First-principles data

- tetragonal La<sub>2</sub>AgAu<sub>3</sub>Si<sub>4</sub> (space group P-4m2): DFT (r2SCAN) density of states at the Fermi energy including spin-orbit interaction 0.29 per eV per atom
- Mg8RhZn2 (space group C2/m): DFT (r2SCAN) C<sub>11</sub> 86.2 GPa, C<sub>12</sub> 18.0 GPa, C<sub>13</sub> 32.2 GPa, C<sub>22</sub> 103 GPa, C<sub>23</sub> 37.7 GPa, C<sub>33</sub> 98.8 GPa
- monoclinic CrP<sub>2</sub>O<sub>6</sub> (space group C2/c): r2SCAN+U electron effective mass m<sub>n</sub>* (density of states) 2.2 m_e, conduction band effective density of states N<sub>c</sub> at 300 K 8.2e+19 cm^-3, spacing of the two lowest conduction bands in the spin channel of the CBM 0.45 eV, ΔE from CBM to opposite-spin CBM 0.11 eV, effective mass (holes) 29 m_e, m<sub>dh</sub>* 8.5 m_e
- trigonal K<sub>2</sub>Mg<sub>2</sub>Si<sub>2</sub>O<sub>7</sub> (space group P-31m): DFT (r2SCAN) electron effective mass m<sub>n</sub>* (density of states) 0.42 m_e, conduction band effective density of states N<sub>c</sub> at 300 K 6.9e+18 cm^-3, ΔE to next CB 2.01 eV, effective mass (holes) 3.5 m_e, m<sub>dh</sub>* 15 m_e, valence band effective density of states N<sub>v</sub> at 300 K 1.4e+21 cm^-3
- trigonal Sb<sub>2</sub>Se<sub>2</sub>BrCl (space group P3m1): r2SCAN+rVV10 calculated band gap E<sub>g</sub> 1.01 eV
- LaTaON2 (space group Pmc21): DFT (r2SCAN) K<sub>0</sub> 179 GPa
- orthorhombic Cs<sub>2</sub>CeS<sub>3</sub> (space group Cmcm): r2SCAN+rVV10 ΔE(VB1–VB2) 0.10 eV
- hexagonal LuIr<sub>3</sub>B<sub>2</sub> (space group P6/mmm): DFT (r2SCAN) absorption cross section per unit volume of a small sphere in water from 400 to 700 nm 15 μm²/μm³, absorption cross section per unit volume of a small sphere in water from 700 to 1350 nm 4.9 μm²/μm³
- orthorhombic CaYAg<sub>4</sub> (space group Cmmm): DFT (r2SCAN) absorption cross section per unit volume of a small sphere in water from 400 to 700 nm 24 μm²/μm³, absorption cross section per unit volume of a small sphere in water from 700 to 1350 nm 7.9 μm²/μm³
- RbGeCl3 (space group P21/m): r2SCAN+rVV10 hole effective mass at 2 degrees from the crystallographic a direction 1.3 m_e, hole mass along the b-axis 4.0 m_e, valence-band hole effective mass at an angle of 2° to the reciprocal axis c* 8.9 m_e
- monoclinic Sc<sub>2</sub>MgPd<sub>2</sub>Zn<sub>2</sub> (space group C2/m): DFT (r2SCAN) imaginary dielectric function ε<sub>2</sub> (interband only) at 0.5 eV 82, imaginary dielectric function ε<sub>2</sub> (interband only) at 0.75 eV 48, imaginary dielectric function ε<sub>2</sub> (interband only) at 1 eV 37, imaginary dielectric function ε<sub>2</sub> (interband only) at 1.25 eV 28, imaginary dielectric function ε<sub>2</sub> (interband only) at 1.5 eV 19, imaginary dielectric function ε<sub>2</sub> (interband only) at 2 eV 14
- PdSi4P4 (space group P1): DFT (r2SCAN) 4d orbital population per Pd atom (occupied states) 9.1, occupied Pd 4d band centre relative to E<sub>F</sub> -4.45 eV, 3p orbital population per Si atom (occupied states) 2.5, 3p orbital population per P atom (occupied states) 3.6, occupied P 3p band centre relative to E<sub>F</sub> -4.91 eV
- La3Ag2Ga4 (space group C2/m): DFT (r2SCAN) partial DOS of La 5d states at E<sub>F</sub> per eV and La atom 0.94, partial DOS of La 4f states at E<sub>F</sub> per eV and La atom 0.073, partial DOS of Ag 4d states at E<sub>F</sub> per eV and Ag atom 0.053, partial DOS of Ga 4s states at E<sub>F</sub> per eV and Ga atom 0.027, partial DOS of Ga 4p states at E<sub>F</sub> per eV and Ga atom 0.28
- CoNiZn2 (space group I4/mmm): DFT (r2SCAN) density of states at the Fermi energy 0.39 per eV per atom
- orthorhombic Ti<sub>3</sub>MoMn (space group Cmcm): DFT (r2SCAN) ρλ product along the least favorable axis 26.2 ×10⁻¹⁶ Ω m²
- C3H16N6O2S3 (space group C2/c): r2SCAN+rVV10 K<sub>0</sub> 18 GPa